RbFeO2 in Ima2 by r2SCAN+U -> mass density 4.22 g cm⁻³
ScOCl in R-3m by r2SCAN+rVV10 -> mass density 3.29 g cm⁻³, decomposition energy ΔE$_d$ (compound minus competing phases) -55 meV per atom, crystal binding energy relative to isolated atoms 6.14 eV per atom
TiMn$_3$Pt$_4$ in Pm-3m, No. 221 by r²SCAN -> mass density 13.85 g cm⁻³, decomposition energy ΔE$_d$ (compound minus competing phases) 138 meV per atom, crystal binding energy relative to isolated atoms 5.32 eV per atom, D(E$_F$) 0.44 per eV per atom
cubic perovskite CsYbF$_3$ by r2SCAN+rVV10 -> mass density 6.35 g cm⁻³, decomposition energy ΔE$_d$ (compound minus competing phases) -9 meV per atom, crystal binding energy relative to isolated atoms 4.78 eV per atom
Ra$_4$Ba$_2$Au$_3$As$_3$ in P-3m1, No. 164 by r2SCAN+rVV10 -> mass density 8.45 g cm⁻³, decomposition energy ΔE$_d$ (compound minus competing phases) 14 meV per atom, crystal binding energy relative to isolated atoms 3.70 eV per atom
K$_2$PuCl$_6$ in C2/m, No. 12 by r2SCAN+rVV10 -> mass density 3.38 g cm⁻³, decomposition energy ΔE$_d$ (compound minus competing phases) 9 meV per atom, crystal binding energy relative to isolated atoms 3.75 eV per atom
HgSnBr$_2$F$_4$ in I-4m2, No. 119 by r2SCAN+rVV10 -> mass density 5.58 g cm⁻³, decomposition energy ΔE$_d$ (compound minus competing phases) 56 meV per atom, crystal binding energy relative to isolated atoms 3.16 eV per atom
La$_3$Sn$_2$Si in Cmcm, No. 63 by r²SCAN -> mass density 6.26 g cm⁻³, decomposition energy ΔE$_d$ (compound minus competing phases) 36 meV per atom, crystal binding energy relative to isolated atoms 4.68 eV per atom, D(E$_F$) 0.68 per eV per atom
CsAg in Fm-3m, No. 225 by r²SCAN -> mass density 3.64 g cm⁻³, decomposition energy ΔE$_d$ (compound minus competing phases) 168 meV per atom, crystal binding energy relative to isolated atoms 1.61 eV per atom
Nb$_4$MoC$_5$ in I4/m, No. 87 by r²SCAN -> mass density 7.91 g cm⁻³, decomposition energy ΔE$_d$ (compound minus competing phases) 68 meV per atom, crystal binding energy relative to isolated atoms 7.42 eV per atom, D(E$_F$) 0.39 per eV per atom
BaZnBr$_4$ in P-42$_1$c, No. 114 by r²SCAN -> mass density 4.23 g cm⁻³, decomposition energy ΔE$_d$ (compound minus competing phases) 14 meV per atom, crystal binding energy relative to isolated atoms 3.26 eV per atom
Li$_2$ScCu$_2$Al in P3m1, No. 156, no spin by GGA-PBE -> mass density 3.80 g cm⁻³, crystal binding energy relative to isolated atoms 3.20 eV per atom, D(E$_F$) 0.42 per eV per atom
O3-type potassium chromite by r2SCAN+U -> mass density 4.26 g cm⁻³, decomposition energy ΔE$_d$ (compound minus competing phases) -66 meV per atom
LaHg$_2$ in P6/mmm, No. 191 by r²SCAN -> mass density 11.27 g cm⁻³, D(E$_F$) 0.69 per eV per atom
LiTaTeO$_6$ in P-1, No. 2 by r²SCAN -> mass density 6.68 g cm⁻³, crystal binding energy relative to isolated atoms 5.28 eV per atom
Be$_{11}$C$_4$N$_2$ in Amm2, No. 38 by r2SCAN+rVV10 -> mass density 2.43 g cm⁻³, decomposition energy ΔE$_d$ (compound minus competing phases) 58 meV per atom, crystal binding energy relative to isolated atoms 5.42 eV per atom
Rb2CuTaS4 in Fddd by r2SCAN+rVV10 -> mass density 4.11 g cm⁻³, decomposition energy ΔE$_d$ (compound minus competing phases) -13 meV per atom, crystal binding energy relative to isolated atoms 4.58 eV per atom
Bi$_2$Hg$_3$S$_2$Cl$_8$ in C2/m, No. 12 by r2SCAN+rVV10 -> mass density 5.71 g cm⁻³, decomposition energy ΔE$_d$ (compound minus competing phases) -23 meV per atom, crystal binding energy relative to isolated atoms 2.53 eV per atom; vs expt.: Bi2Hg3S2Cl8 (monoclinic): density 5.744 g/cm³ (X-ray density)
potassium iodide (KI) in P6$_3$/mmc, No. 194 by r2SCAN+rVV10 -> mass density 2.56 g cm⁻³, crystal binding energy relative to isolated atoms 2.79 eV per atom; vs expt.: KI (Fm-3m): cohesive energy 125.1 kcal/mol; KI (cubic, Fm-3m): density 3.12 g/cm³ (298 K)
potassium tetrachloroborate (KBCl$_4$) in P6$_3$, No. 173 by GGA-PBE -> mass density 1.70 g cm⁻³, decomposition energy ΔE$_d$ (compound minus competing phases) -21 meV per atom, crystal binding energy relative to isolated atoms 3.50 eV per atom
SbBr$_4$Cl in Pmmn, No. 59 by r2SCAN+D4 -> mass density 3.69 g cm⁻³
KAgO in I4/mmm by GGA-PBE -> mass density 3.91 g cm⁻³, crystal binding energy relative to isolated atoms 2.98 eV per atom; vs expt.: KAgO (tetragonal, I-4): density 4.01 g/cm³ (directly measured density)
MnTcO3 in R3c by r²SCAN -> mass density 6.09 g cm⁻³, decomposition energy ΔE$_d$ (compound minus competing phases) 35 meV per atom, crystal binding energy relative to isolated atoms 5.37 eV per atom
ScVO4 in P6422 by GGA-PBE -> mass density 2.10 g cm⁻³, decomposition energy ΔE$_d$ (compound minus competing phases) 46 meV per atom, crystal binding energy relative to isolated atoms 6.51 eV per atom; vs expt.: ScVO4 (I41/amd): density 3600 kg/m³
Li$_2$BrCl in I-42d, No. 122 by r2SCAN+rVV10 -> mass density 2.42 g cm⁻³, crystal binding energy relative to isolated atoms 3.42 eV per atom
Ca$_5$Sn$_3$ in I4/mcm, No. 140 by GGA-PBE -> mass density 3.59 g cm⁻³, decomposition energy ΔE$_d$ (compound minus competing phases) 3 meV per atom, crystal binding energy relative to isolated atoms 3.03 eV per atom, D(E$_F$) 0.49 per eV per atom
Na$_7$Cr$_2$Cl$_{11}$ in C2, No. 5 by r2SCAN+U -> mass density 2.28 g cm⁻³, decomposition energy ΔE$_d$ (compound minus competing phases) 54 meV per atom
YHS in P6$_3$/mmc, No. 194 by GGA-PBE -> mass density 4.44 g cm⁻³, decomposition energy ΔE$_d$ (compound minus competing phases) 15 meV per atom, crystal binding energy relative to isolated atoms 4.72 eV per atom
gamma-Ag2WO4 in Fd-3m by r2SCAN+U -> mass density 7.53 g cm⁻³, decomposition energy ΔE$_d$ (compound minus competing phases) 22 meV per atom; vs expt.: Ag2WO4 (high-temperature, Pnn2): density 7.88 g/cm³
CsLaSnSe$_4$ in P2$_1$, No. 4 by r2SCAN+rVV10 -> mass density 4.95 g cm⁻³, decomposition energy ΔE$_d$ (compound minus competing phases) -2 meV per atom, crystal binding energy relative to isolated atoms 4.19 eV per atom
Mg$_2$Ga in P-62c, No. 190 by r²SCAN -> mass density 3.33 g cm⁻³, decomposition energy ΔE$_d$ (compound minus competing phases) -3 meV per atom, crystal binding energy relative to isolated atoms 2.24 eV per atom, D(E$_F$) 0.31 per eV per atom; vs expt.: density 3.25 g/cm³ (single crystal, X-ray density)
KBaSb in P6$_3$/mmc, No. 194 by r²SCAN -> mass density 4.19 g cm⁻³, crystal binding energy relative to isolated atoms 2.70 eV per atom